Simulation summary

compound & symmetry & system & functional & remark & result \\
\hline
SiCl2I adsorbed on the (10-12) facet of TaSi2 with Si as the terminating layer & - & - & RPBE//rev-vdW-DF2 & the same calculation in rev-vdW-DF2 missed its lab check & energy of formation from HCl(g), SiH4(g), HI(g) and H2(g) -2.20 eV \\
bare (0001) surface of α-Al2O3 & - & ligand transfer O* + Hhfac → O-H* + hfac*, which hands hfac to a top Al atom (originally bonded to 3 O), simulation cell with a 1.37 nm² cross-section parallel to the surface & r2SCAN+rVV10 & the saddle covers only a later part of the step; the saddle may be that of another motion & q_Bader(Al, reacting atom) at the TS 2.59 e; q_Bader(H, reacting atom) at the TS 0.66 e \\
substitutional Ag on the Ru site in amorphous Ru50Ta50 & - & unweighted average over sites & RPBE on r2SCAN geometries & the same calculation in r2SCAN missed its lab check; a learned potential made the glass; only 1 site gave a value; sites were chosen for an easy hop of the host's atom & activation energy of the vacancy hop relative to that of Ru itself (difference in barriers minus vacancy binding) -0.65 eV \\
Al3Ni2 & P-3m1, No. 164 & W(Al), Al sublattice, 2d sites & r2SCAN & - & defect relaxation volume (180-site supercell) 3.1 Å^3; shortest defect–Ni distance 2.41 Å; Bader charge of the W defect atom 0.26 e \\
bare Ru(0001) surface & - & Si atom (bonded to N and 3 C) of intact adsorbed SiMe3(NEt2), coverage = 0.99/nm2 & RPBE ΔSCF on r2SCAN+rVV10 geometries & its lab check passed, but had no case like this; the hole is probably overscreened in this small cell & binding energy Eb of the silicon 2p3/2 level with respect to the Fermi energy after calibration to one experimental line 101.07 eV \\
Ta(NH)F3* dissociation into TaF3* + NH* on the nitrogen-terminated (10-11) surface of ε-TaN & - & - & harmonic transition-state theory on RPBE//rev-vdW-DF2 & the saddle has no imaginary mode on a rigid slab & log10 of the forward rate constant in s⁻¹ at 200 °C 3.0; log10 of the forward rate constant in s⁻¹ at 300 °C 4.7; log10 of the forward rate constant in s⁻¹ at 400 °C 5.9; log10 of the backward rate constant in site⁻¹ s⁻¹ at 300 °C and unit coverages 7.6 \\
SiI2⁺ formation from gas-phase SiBrI2 (e⁻ + SiBrI2 → SiI2⁺ + Br + 2e⁻) & - & - & B2GP-PLYP-D3(BJ)//ωB97X-D3(BJ) & not checked against measurements & thermochemical threshold at 0 K 10.89 eV \\
reaction PdOBr(g) + e⁻ → PdBr⁺(g) + O⁻(g) + e⁻ & - & - & CCSD(T)//ωB97X-D3(BJ) & not checked against measurements & thermochemical threshold at 0 K 10.42 eV \\
aqueous Si–O bond cleavage in the low-k SiCOH model cluster Si(OSiH3)2(CH3)–OSiH3 by H2O with the assistance of ethylenediamine & - & explicit solvation by 3 further H2O, 1 mol dm⁻³ etchant, by an associative mechanism & PBE0-D3(BJ)/SMD//B3LYP-D4 & this method missed its lab check & Gibbs energy of activation at 25 °C taken as the largest increase from the reactants or any preceding minimum 63.1 kJ/mol; log10 of the reaction rate per bond in 1/s from the Eyring equation at 25 °C with 1 M etchant 1.7 \\
SiH* dissociation to H* and Si* on the Si-terminated (112) surface of tetragonal MoSi2 & - & - & rev-vdW-DF2 & the saddle is mainly another motion than the bond's breaking & transition-state Si–H bond length for the bond being broken 1.57 Å; absolute value of the transition-state imaginary frequency, frozen slab 547 1/cm; Bader charge on the adsorbate in the transition state (net) -0.14 e; ZPE difference between transition state and initial state -0.05 eV \\
A-La2O3 & - & Zn(La), net magnetization 0 μB (q = -1), 1 μB (q = -2) & r2SCAN & one charge is never the lowest (negative U); the host itself traps this carrier about as well; this method missed its lab check & double acceptor level (−1/−2) above Ev 4.18 eV; double acceptor level (−1/−2) below Ec 0.05 eV \\
cassiterite (SnO2) & - & Cd(Sn) & HSE06 & a further charge may be stable & most positive thermodynamically stable charge state 0.00 e; lower limit of the stable charge states -2 e \\
the aqueous oxidation of the Si-Si bond of SiH2(OH)-SiH2PH2 (a cluster model of phosphorus-doped silicon) by HO2⁻ & - & 3 further explicit waters, etchant at 1 mol/L, multistep oxidation & ωB97M-V/C-PCM//B3LYP-D4 & this method missed its lab check; the change with temperature is unreliable & log10 of the reaction rate per bond in 1/s from the Eyring equation at 80 °C with 1 M etchant 8.5 \\
alpha-AlF3 & R-3c, No. 167 & Zr(Al) & HSE06 & this method missed its lab check on levels & zero-phonon line for hole capture in charge state 0 7.50 eV; Franck-Condon shift dFC for capture of a hole by a center of charge 0 1.40 eV; ⟨ħω⟩ (h⁺ capture, initial q = 0) 82 meV; lower bound to the Huang-Rhys S factor for hole capture at a centre in charge state 0 17.1; classical hole capture barrier (q = 0) 6.63 eV; vertical emission energy for radiative hole capture by the 0 state 6.10 eV \\
freestanding HfO2 membrane with (210) faces and 3 cation layers, derived from the antipolar orthorhombic Pbca polymorph & - & indices based on a 10.0 × 5.2 × 5.0 Å unit cell, bare surfaces & r2SCAN+rVV10 & this method missed its lab check; it may have no barrier to the lower form; only metastable & percent change in the distance between cation planes 1 and 2 with respect to the bulk (counting from the side with the higher vacuum level) -1.9 %; percent change in the distance between cation planes 2 and 3 with respect to the bulk (counting from the side with the higher vacuum level) -11.8 % \\
H2O on an amorphous SiO2 surface with an Si-CH3 density of 4.1 nm⁻² & - & associative (non-dissociative) adsorption at 0.69 nm⁻² & ωB97M-V//r2SCAN+rVV10 & not checked against measurements; one small patch, and a learned potential made the glass & adsorbate binding energy Eb (more negative = stronger binding) -0.41 eV \\
an isolated pair of neutral V and Se atoms & - & lowest electronic state found, classical scattering by the repulsive part of the potential, by centre-of-mass energy & scalar-relativistic Hartree-Fock & not checked against measurements & momentum-transfer cross section at 100 eV 3.95 Å²; momentum-transfer cross section at 300 eV 2.39 Å²; momentum-transfer cross section at 1000 eV 1.19 Å²; momentum-transfer cross section at 3000 eV 0.593 Å² \\
the reaction Mo(cyclo[CCHCHCHCHCH])* → Mo* + cyclo[CCHCHCHCHCH]* on Mo(110) & - & - & harmonic transition-state theory on optB88-vdW//rev-vdW-DF2 & the same calculation in rev-vdW-DF2 missed its lab check on barriers & log10 of the forward rate constant in s⁻¹ at 200 °C 7.5; log10 of the forward rate constant in s⁻¹ at 300 °C 8.4; log10 of the forward rate constant in s⁻¹ at 400 °C 9.1; log10 of the backward rate constant in site⁻¹ s⁻¹ at 300 °C and unit coverages 13.0 \\
monoclinic HfO2(001) on amorphous SiO2 & - & interstitial H (charge +1; 1.5 Å into the amorphous SiO2 from the interface; nearest its centre are H at 0.0 Å, O at 1.0 Å and O at 2.1 Å) in a stack & PBEsol on HSE06 geometries & atoms' shifts narrowly missed their lab check; one small model of the interface & defect-induced initial-state ΔEB(Si 2p) for one atom at a distance of 3.9 Å from the defect center 0.33 eV \\
rutile TiO2 & P42/mnm, No. 136 & As(Ti) & DD-RSH-CAM & a charge may not be stable; this method missed its lab check & donor level (+1/0) above Ev 3.25 eV; donor level (+1/0) below Ec 0.82 eV; acceptor level (0/−1) above Ev 3.29 eV; acceptor level (0/−1) below Ec 0.79 eV \\
Rh2Si & Pnma, No. 62 & single-crystalline, (011) top surface, I ∥ [100], specularity parameter p = 0 at all surfaces & r2SCAN + a Boltzmann size-effect model & not checked against measurements; its bulk resistivity comes from a calculation that missed its lab check & line resistivity at 295 K (5 nm CD, aspect ratio 1) 91.8 uOhm cm; line resistivity at 295 K (10 nm CD, aspect ratio 1) 75.7 uOhm cm; line resistivity at 295 K (20 nm CD, aspect ratio 1) 67.7 uOhm cm \\
AlN in the flat-layer P6_3/mmc-type hexagonal structure (planarity imposed), 8.33% of cation sites occupied by Sc & - & 0% biaxial strain relative to the wurtzite phase's (0001) plane, one Al44Sc4N48 SQS cell & PBEsol & not checked against measurements & a lattice parameter 3.150 Å; c-axis lattice parameter 4.412 Å \\
amorphous phase of In-Ga-Zn-O with 1:1:4 cation stoichiometry & - & Zn atom (bonded to 3 O; to 4 O without the defect; 2.54 Å from the defect) at an O vacancy holding one H (charge -1; as H on metal; the missing O was bonded to 1 Ga and 2 Zn; nearest metals Ga at 1.9 Å, Zn at 2.0 Å, Zn at 2.5 Å, Zn at 3.5 Å and Zn at 3.6 Å) & LAK on r2SCAN geometries & such values missed their lab check; a learned potential made the glass; metals trap two of the electrons, and in HSE06 such forms are almost never as stable as charge +1; includes a lasting rearrangement of the glass & nuclear quadrupole coupling constant C_Q of ⁶⁷Zn 50.4 MHz \\
gas-phase abstraction Ru(cymene)(chd) + H → Ru(cyclo[C(CH(CH3)2)CHCHC(CH2)CHCH])(chd) + H2 & - & chd: 1,3-cyclohexadiene, cymene: p-cymene & PW6B95-D3(BJ)//ωB97X-D3(BJ) & the same calculation in ωB97M-V missed its lab check on transition metals' reaction enthalpies & H(products) − H(reactants) at 298 K -58.2 kJ/mol \\